{"formula": "tetragonal Ge", "sg": "P4₃2₁2", "case": "neutral F at an interstitial site (Fᵢ), periodic cell with 24 atoms", "xc": "PBE", "greatest distance moved by any host atom [Å]": 0.744}